r²SCAN run on orthorhombic CuMnS2 (#51) finished: interband ε_2 at 3 eV = 5.2, interband ε_2 at 5 eV = 5.7
r²SCAN run on TbVB4 (Pbam) finished: interband ε_2 at 0.5 eV = 38, interband ε_2 at 0.75 eV = 29, interband ε_2 at 1 eV = 28, interband ε_2 at 1.25 eV = 25, interband ε_2 at 1.5 eV = 20, interband ε_2 at 2 eV = 17
r²SCAN run on monoclinic In8Ga3Bi2 (#12) finished: interband ε_2 at 3 eV = 8.3, interband ε_2 at 5 eV = 2.1
r²SCAN+rVV10 run on La4SnSbTe2 (P2/m) finished: interband ε_2 at 3 eV = 8.5, interband ε_2 at 5 eV = 8.6
r²SCAN run on cubic HfTaW4 (#216) finished: interband ε_2 at 3 eV = 25, interband ε_2 at 5 eV = 12
r²SCAN run on tetragonal Ca5Rh2Ag (#140) finished: interband ε_2 at 0.5 eV = 72, interband ε_2 at 0.75 eV = 48, interband ε_2 at 1 eV = 31, interband ε_2 at 1.25 eV = 19, interband ε_2 at 1.5 eV = 18, interband ε_2 at 2 eV = 14
r²SCAN run on cubic Nb6IrAu (#200) finished: interband ε_2 at 3 eV = 18, interband ε_2 at 5 eV = 10
r²SCAN run on orthorhombic AgPdTe2 (#51) finished: interband ε_2 at 3 eV = 4.0, interband ε_2 at 5 eV = 6.9
r²SCAN+rVV10 run on monoclinic Rb2Tl2Te3 (#12) finished: interband ε_2 at 0.5 eV = 10, interband ε_2 at 0.75 eV = 8.7, interband ε_2 at 1 eV = 9.6, interband ε_2 at 1.25 eV = 13, interband ε_2 at 1.5 eV = 13, interband ε_2 at 2 eV = 3.8
r²SCAN run on Ti2Pd6Pt (C2/m) finished: interband ε_2 at 3 eV = 22, interband ε_2 at 5 eV = 5.7
r²SCAN run on LaAgAl6 (P4/mmm) finished: interband ε_2 at 0.5 eV = 86, interband ε_2 at 0.75 eV = 44, interband ε_2 at 1 eV = 34, interband ε_2 at 1.25 eV = 30, interband ε_2 at 1.5 eV = 28, interband ε_2 at 2 eV = 26
r²SCAN run on cubic Laves phase LaMg2 finished: interband ε_2 at 0.5 eV = 83, interband ε_2 at 0.75 eV = 72, interband ε_2 at 1 eV = 47, interband ε_2 at 1.25 eV = 30, interband ε_2 at 1.5 eV = 25, interband ε_2 at 2 eV = 16